Simulation summary

Task: estimate the r2SCAN meta-GGA result for a Ga atom (bonded to 4 O; to 5 O without the defect; 3.63 Å from the defect) at an O vacancy holding two H (charge 0; as two H on metals; the missing O was bonded to 1 Ga and 3 Zn; nearest metals Zn at 2.0 Å, Zn at 2.1 Å, Ga at 2.6 Å, Zn at 2.8 Å and Zn at 3.3 Å) in amorphous InGaZnO_x (In/Ga/Zn molar ratio 1/3/6) (remark: such values missed their lab check; a learned potential made the glass; the sign means little, as η is near 1).
Answer: gallium-71 quadrupolar coupling C_Q 9.8 MHz and quadrupole asymmetry parameter η 0.92